{"formula": "hydroxylated monoclinic HfO2(-111), with 2.3 terminal OH and 2.3 bridging OH per nm²", "case": "surface O atom (bonded to 2 H and Hf; donating 2 H bonds to I; 0.1 Å above the adsorbate-free surface's top heavy atom) beside reacted SiI4 (split into I3Si (on Hf and O) and I (on Hf)), coverage 0.76 per nm²", "xc": "r²SCAN+rVV10", "remark": "other products may be lower", "smallest bonded O–H distance [angstrom]": 0.97, "distance from O to its farthest bonded H neighbor [angstrom]": 1.00, "d(O–Hf) [angstrom]": 2.24, "min. donated HB length (H···I) [angstrom]": 2.32}